First-principles data

We ran r2SCAN on BaFeRhP2 in No. 119 and found that its volume is 18.9 Å³ per atom. When a (110)-oriented surface of YFeF6 in No. 225 (thickness t = 8.7 Å) is calculated with LDA+U, the largest spin moment on one atom is 4.256 μB. We ran HSE06 on neutral H(i) in Cd3InAlO6 in No. 160 (relative to the pure elements, supercell of 33 atoms) (remark: doubtful: it includes the strain energy of another functional's geometry) and found that its formation energy is 0.04 eV. When YAgSe2 in No. 164 is calculated with HSE06, the volume is 24.2 Å³ per atom.